Computed values

Crystal  Symmetry  Case  Theory  Remark  Result
orthorhombic SiCN₂H₅BrCl₂  No. 25  -  LDA  -  hole mass (harmonic mean over directions) 0.223 m_e
monoclinic Zr₂N₂O  No. 9  on the lattice of Ti2N2O  PBE  doubtful  hole mass (harmonic mean over directions) 1.019 m_e
ZrPtS4  P2/m  -  LDA  -  hole mass (harmonic mean over directions) 0.510 m_e
tetragonal SrPbTi₂O₆  No. 123  +1.5% biaxial strain in the (001) plane  PBEsol  doubtful  hole mass (harmonic mean over directions) 1.645 m_e
paraelectric SbSI  No. 62  +1.2% uniaxial strain along [010]  LDA  doubtful  hole mass (harmonic mean over directions) 0.428 m_e
PbCl2  -  sheet  LDA  -  hole mass (harmonic mean over directions) 1.764 m_e; mean in-plane Young's modulus of the sheet 15.37 N/m
NaBaCeSbO6  F-43m  -1% uniaxial strain along [111]  PBEsol  doubtful  hole mass (harmonic mean over directions) 1.889 m_e
trigonal Cd₂ZnCl₆  No. 164  +1.5% uniaxial strain along [11-20]  r2SCAN+D3(BJ)  doubtful  hole mass (harmonic mean over directions) 1.647 m_e
Ca3BN3  P4/mmm  +2.25% uniaxial strain along [100], other dimensions held  PBEsol  doubtful  hole mass (harmonic mean over directions) 0.621 m_e
Mg2ZrSnO6  Fm-3m  -  WC  doubtful  hole mass (harmonic mean over directions) 1.508 m_e
hexagonal Bi₂InGaO₆  No. 187  at 3 GPa  SCAN  -  hole mass (harmonic mean over directions) 1.296 m_e
tetragonal Ba₂SrSn₃O₉  No. 123  -  PBEsol  doubtful  hole mass (harmonic mean over directions) 1.302 m_e
H3AlO3  P212121  +2% biaxial strain in the (001) plane  LDA  doubtful  hole mass (harmonic mean over directions) 4.088 m_e
orthorhombic Pb₂ZrTiO₆  No. 38  +2.25% biaxial strain in the (001) plane, other dimensions held  PBEsol  -  hole mass (harmonic mean over directions) 0.607 m_e; energy relative to the unstrained cell 12.37 meV/atom; mean in-plane stress, positive in tension 6.612 GPa
monoclinic NaLi₃C₂O₆  No. 12  at 12 GPa  PBE  doubtful  hole mass (harmonic mean over directions) 1.975 m_e
tetragonal Pb₂TiSnO₆  No. 123  -  r2SCAN  doubtful  hole mass (harmonic mean over directions) 0.535 m_e
rhombohedral InGa₂AlO₆  No. 146  -3% uniaxial strain along [11-20], other dimensions held  PBEsol  doubtful  hole mass (harmonic mean over directions) 1.477 m_e
xanthoconite Ag₃AsS₃  -  -2% uniaxial strain along [001]  mBJ  -  hole mass (harmonic mean over directions) 1.633 m_e
monoclinic BaPbZr₂O₆  No. 8  -1.5% biaxial strain in the (100) plane  mBJ  doubtful  hole mass (harmonic mean over directions) 1.769 m_e
Bi₂Sb₄Te₉  -  2D slab  rSCAN  -  hole mass (harmonic mean over directions) 0.595 m_e
monoclinic Cd₃ZnSe₄  No. 6  -  r2SCAN  -  hole mass (harmonic mean over directions) 0.297 m_e
trigonal Y₂O₂Se  No. 164  -1% uniaxial strain along [0001]  PBEsol  -  hole mass (harmonic mean over directions) 0.638 m_e; energy relative to the unstrained cell 0.883 meV/atom; uniaxial stress, positive in tension -1.680 GPa
LiNbO3  C2/m  -2.25% biaxial strain in the (010) plane  PBE  -  hole mass (harmonic mean over directions) 1.478 m_e; energy relative to the unstrained cell 5.011 meV/atom; mean in-plane stress, positive in tension -2.784 GPa
tetragonal ScYAl₂O₆  No. 123  -  r2SCAN  -  hole mass (harmonic mean over directions) 0.723 m_e